When Y₂ScPd₂ (P4/mbm) is calculated with r²SCAN, the interband ε2 (0.5 eV) is 89, the interband ε2 (0.75 eV) is 50, the interband ε2 (1 eV) is 36, the interband ε2 (1.25 eV) is 27, the interband ε2 (1.5 eV) is 24 and the interband ε2 (2 eV) is 16.